Formula & Functional & Remark & Reaction energy (each species adsorbed separately) [eV] \\
\hline
CHC(CF3)O* → CC(CF3)O* + H* on Ir(100) & r2SCAN+rVV10//rev-vdW-DF2 & not checked against measurements & 0.26 \\
the reaction Rh(CH2CHCH2)* → Rh* + CH2CHCH2* on Rh(100) & optB88-vdW//rev-vdW-DF2 & this method puts whole depositions too far uphill & -0.08 \\